Computed values

[HSE06 ΔSCF on r2SCAN+rVV10 geometries] hydroxylated (111) surface of bixbyite-type In2O3 with a bridging OH coverage of 3.4 nm⁻², O atom (in CHO2; bonded to C, and to In of the surface; accepting an H bond from O; one of 2 alike) of reacted HCOOH (split into CHO2 (on In) and H (on O)), coverage 0.56 per nm² (remark: other products may be lower): core-level O 1s binding energy (from the vacuum level of the adsorbate-free surface, calibrated to one measured line) = 536.52 eV, core-level O 1s binding-energy shift (relative to the substrate's own line) = 2.69 eV
[r2SCAN ΔSCF] baddeleyite-type hafnium dioxide, nearest-neighbor Cu(i)–Y(Hf) pair, charge 0, atom: Cu with 5 O at 1.96 to 2.45 Å and 3 Hf at 2.49 to 2.77 Å, part of the defect (remark: such values missed their lab check, which had only other elements): core-level Cu 2p binding-energy shift (relative to Cu on Hf's site at charge -3) = 2.81 eV, initial-state part of the Cu 2p shift (relative to Cu on Hf's site at charge -3) = 3.08 eV, final-state (screening) part of the Cu 2p shift (relative to Cu on Hf's site at charge -3) = -0.27 eV
[optB88-vdW on rev-vdW-DF2 geometries] bare RuAl(110) surface, ordered monolayer of the thiol C18H38S (R-SH → RS* + ½ H2, R = octadecyl), 5.32 molecules per nm², 2 per cell (remark: this kind of calculation missed its lab check; r2SCAN+rVV10's magnetism here may be an artefact; such changes were mostly too negative; noisy by about 0.05 eV): change in work function on coating = -1.41 eV
[r2SCAN-D4/SMD//B3LYP-D4] reaction of H3O⁺(aq) with the AlP model cluster AlCl2(H2O)-PH2 that hydrolyzes the Al–P bond, 3 further explicit waters, etchant at 1 mol/L, hydrolysis (remark: this method missed its lab check; the vibrations don't confirm a saddle; includes the metal's uptake of water; the metal may hold too few waters): Gibbs energy of the second transition state relative to the separated reactants (Al-P breaks, 25 °C) = -63.4 kJ/mol
[ωB97M-V/C-PCM//B3LYP-D4] HF2⁻ attack on a Ti(OH)3-OTi(OH)3 cluster representing TiO2 with Ti–O bond rupture in aqueous medium, 1 further explicit water, etchant at 1 mol/L, a path on which the metal first binds the new group (remark: this method missed its lab check; includes the metal's uptake of water; the metal may hold too few waters; with so few waters the separated reactants lie too high, so the etchant seems too reactive; forms with a further bridge, which can be much lower, were left out): Gibbs energy of the reactant complex relative to the separated reactants (25 °C) = -3.6 kJ/mol, Gibbs energy of the first transition state relative to the separated reactants (Ti-F forms, 25 °C) = 4.9 kJ/mol, Gibbs energy of the first intermediate relative to the separated reactants (with the bond whole and a new group other than water on the metal, 25 °C) = -25.1 kJ/mol, Gibbs energy of the second transition state relative to the separated reactants (Ti-F forms, 25 °C) = -19.0 kJ/mol, Gibbs energy of the second intermediate relative to the separated reactants (with the bond whole and a new group other than water on the metal, 25 °C) = -62.2 kJ/mol, Gibbs energy of the third transition state relative to the separated reactants (Ti-O breaks, 25 °C) = -7.0 kJ/mol
[HSE06 on r2SCAN geometries] carborundum (P6_3mc, hexagonal), Li_i at the 90° Si-core Shockley partial in the basal plane, 4H polytype, Burgers vector 1/3⟨1-100⟩, line along ⟨11-20⟩, glide plane (0001), core structure: glide set, with the double-period reconstruction, one defect per 12.3 Å of line (remark: the same calculation in r2SCAN missed its lab check in Si): binding energy to the dislocation (positive if they attract, charge +1) = 0.52 eV
[PBEsol on r2SCAN geometries] Cu (Fm-3m), dissolved Os (remark: the same calculation in r2SCAN missed its lab check on differences between solutes): equilibrium activation energy of diffusion by vacancies, from its most stable site = 2.79 eV
[DFT-r2SCAN] wurtzite zinc(II) oxide, Pt(Zn) center, net spin 1 μB at charge +1 and 0 μB at charge 0 (remark: the spin is unsure; such barriers missed their lab check, and real ones can be far lower): classical capture barrier from the configuration-coordinate curves (electron capture at charge +1) = 0.10 eV, Marcus capture barrier (electron capture at charge +1) = 0.09 eV, Marcus capture barrier (hole capture at charge 0) = 0.01 eV
[HSE06 on r2SCAN geometries] a-InGaZnO (In:Ga:Zn = 2:1:3), In atom (bonded to 6 O; 2.61 Å from the defect) at interstitial H (charge +1; as a hydroxyl; nearest metals Zn at 2.4 Å, Zn at 2.4 Å, In at 2.5 Å, In at 2.6 Å and In at 2.7 Å) (remark: such values missed their lab check, which had only other elements; a learned potential made the glass; the sign means little, as η is near 1): quadrupole coupling C_Q of ¹¹⁵In = -142 MHz
[optB88-vdW//rev-vdW-DF2] AlH(CH3)I(ads) → Al(CH3)I(ads) + H(ads) on Al/Cu-terminated η2-CuAl(001) in the b < c < a axis setting (remark: the same calculation in rev-vdW-DF2 missed its lab check; no saddle was found on the path): energy of the proposed path's top above the adsorbed reactant = 0.52 eV, energy of the proposed path's top relative to the gas-phase reactant = -1.72 eV
[G0W0 from r2SCAN + r2SCAN relaxation energies] InAl7N8 (Cm, monoclinic), Ir(In) center, an ordered alloy (remark: spin-orbit coupling matters here, and is left out; less sure for a partly filled d or f shell; the host's gap may be too narrow; not converged with the cell's size; not checked against measurements): transition level above valence band (+2/+1) = 1.78 eV
[r2SCAN-D4/SMD//B3LYP-D4] cleavage of the Si–N bond of the silicon nitride cluster model Si(NH2)3-NH2 by HF in aqueous solution, 1 further explicit water, etchant at 1 mol/L, an alternative to the lowest path found, associative path (remark: this method missed its lab check; ωB97M-V's Si-N barriers are far below those from measured etch rates): Gibbs energy barrier at 25 °C (largest rise from the reactants or any minimum reached first) = 19.9 kJ/mol
[HSE06 on r2SCAN geometries] In-Ga-O in the amorphous phase (In:Ga at. ratio 1:1), O atom (bonded to 2 In and 1 Ga; 1.26 Å from the defect) at interstitial H (charge +1; as a hydroxyl; nearest metals Ga at 2.4 Å, Ga at 2.5 Å, In at 2.6 Å, In at 2.6 Å and In at 2.7 Å) (remark: such values missed their lab check; a learned potential made the glass): quadrupole coupling C_Q of ¹⁷O = 2.17 MHz
[RPBE//r2SCAN+rVV10] Si0.5Ge0.5(100)-(2×1), with one H on each dimer atom, etch step (*Si)2SiH2 → the surface without it + SiH2(g) (SiH2 leaving; once the site has reacted with 1 H2), at the Si that starts bonded to H at 1.49, H at 1.49, Si at 2.35 and Si at 2.35 Å, whose 2.35 Å bond breaks, 1.22 nm² cell (remark: r2SCAN+rVV10 missed its lab check on barriers; no saddle was found; one random arrangement of the alloy): activation barrier = 3.82 eV
[binary-encounter-Bethe (BEB) theory on G0W0 levels//ωB97X-D3(BJ)] gaseous Co(OMe), name: methoxocobalt (remark: not checked against measurements; a ground state's spin is unsure; spin-contaminated): total electron-impact ionization cross section at 50 eV = 8.57 Å², total electron-impact ionization cross section at 70 eV = 9.32 Å², total electron-impact ionization cross section at 100 eV = 9.48 Å², total electron-impact ionization cross section at 200 eV = 8.29 Å², total electron-impact ionization cross section at 500 eV = 5.39 Å², total electron-impact ionization cross section at 1000 eV = 3.43 Å²
[r2SCAN+rVV10] a free-standing (010) film of 6 cation layers cut from polar orthorhombic (Pca21) Hf0.5Zr0.5O2, polar axis c, Hf and Zr in alternate planes, with 2 × (O replaced by 2 F) on each face per 27 Å² cell (remark: not checked against measurements; the bare film is only metastable; it may have no barrier to the lower form; only metastable): energy change from the bare film (per O replaced by 2 F, taking up HF and giving off H2O, negative if favorable) = -2.718 eV, change in ionisation energy from the bare film (from the bulk band edge, mean of both faces) = 0.04 eV